Computed values

rev-vdW-DF2//r2SCAN+rVV10 predicts that Ta(NtBu)(NEt2)3 adsorbed on fluorinated wurtzite ZnO(10-10), with 11.9 F per nm² (molecular adsorbate, areal density 0.50 nm⁻²) (remark: not checked against measurements; the surface is metastable, as it has a lower form; a bond of the surface opens) has an E_slab+ads − E_slab − E_ads,free of -2.01 eV.
rev-vdW-DF2 predicts that Si3H8 adsorbed on Si-terminated PtSi(011) (axes b < a < c) (remark: this method missed its lab check) has a chemisorption or physisorption energy (negative if bound) of -0.48 eV and a formation energy relative to SiH4(g) and H2(g) of -0.33 eV.
RPA@PBEsol//r2SCAN+rVV10 predicts that SiMe3(OMe) adsorbed on α-cristobalite SiO2(101) with 2.4 OSiMe3 and 2.4 OH per nm² (coverage 0.61 per nm², intact) (remark: not checked against measurements; distant slab atoms move, so it may depend on the cell's size; one of several forms of this termination) has an E_slab+ads − E_slab − E_ads,free of -0.37 eV.
rev-vdW-DF2 predicts that H2O adsorbed on Mo(110) already carrying 15.2 O adatoms per square nanometre (slab area 1.12 × 10⁻¹⁴ cm² per cell) (remark: this method missed its lab check on clean surfaces; the surface itself rearranges) has a chemisorption or physisorption energy (negative if bound) of -0.90 eV and a ΔE_ads relative to the clean surface (positive = weaker adsorption) of -0.22 eV.
RPBE predicts that NO adsorbed on the clean Rh(111) surface (molecular adsorbate, areal density 1.01 nm⁻²) (remark: the same calculation in r2SCAN+rVV10 missed its lab check) has an E_slab+ads − E_slab − E_ads,free of -2.04 eV.
HSE06-D3//r2SCAN+rVV10 predicts that SiH2Cl2 on a fluorinated β-Ga2O3(010) slab with 2.9 terminal and 8.7 bridging F per square nanometre (molecular adsorbate, areal density 0.73 nm⁻²) (remark: not checked against measurements; the surface is metastable, as it has a lower form; at best metastable, as a reacted form is lower in r2SCAN+rVV10) has an E_slab+ads − E_slab − E_ads,free of -0.82 eV.
r2SCAN+rVV10 predicts that Zr(NMe2)4 adsorbed on bare monoclinic ZrO2(-111) (molecular adsorbate, areal density 0.75 nm⁻²) (remark: not checked against measurements; at best metastable, as a reacted form is lower in r2SCAN+rVV10) has an E_slab+ads − E_slab − E_ads,free of -3.70 eV.
r2SCAN+rVV10//rev-vdW-DF2 predicts that the SiH(CH3)3/Ir(111) adsorption system (remark: the same calculation in rev-vdW-DF2 missed its lab check) has a chemisorption or physisorption energy (negative if bound) of -0.56 eV and a formation energy w.r.t. CH4(g) + SiH4(g) + H2(g) of 0.17 eV.
r2SCAN+rVV10 predicts that HfF4 adsorbed on Ru(0001)-(2×2)-O with 0.25 ML O in hcp hollows (molecular adsorbate, areal density 0.99 nm⁻²) (remark: not checked against measurements) has an E_slab+ads − E_slab − E_ads,free of -1.58 eV.
r2SCAN+rVV10 gives XeF2 on 1 ML OH-capped 4H-SiC(0001) (one OH atop each top Si) (molecular adsorbate, areal density 1.02 nm⁻²) (remark: not checked against measurements; an idealized termination) an E_slab+ads − E_slab − E_ads,free of -0.34 eV.
HSE06-D3//r2SCAN+rVV10 predicts that NF3 adsorbed on bare α-Al2O3(0001) (coverage 0.73 per nm², intact) (remark: not checked against measurements; at best metastable, as a reacted form is lower in r2SCAN+rVV10) has an E_slab+ads − E_slab − E_ads,free of -0.56 eV.
ωB97M-V//r2SCAN+rVV10 gives Co(CO)3(NO) adsorbed on fluorinated monoclinic HfO2(-111), with 18.3 F per nm² (coverage 0.76 per nm², intact) (remark: not checked against measurements; the surface is metastable, as it has a lower form) an E_slab+ads − E_slab − E_ads,free of -0.60 eV.